Simulation summary

| Compound | Symmetry | Case | Method | Result |
|---|---|---|---|---|
| (001)-oriented CrBr2 surface | P42/mnm, tetragonal | 9.4 Å film | r2SCAN+rVV10 | largest local spin magnetic moment μ_spin 3.821 μB |
| Zr4Mo4CN7 | Pm | neutral Mo vacancy (site 3 of 4), 32-atom cell | r²SCAN | N(E) within ~0.4 eV of EF 0.356 states/eV per atom |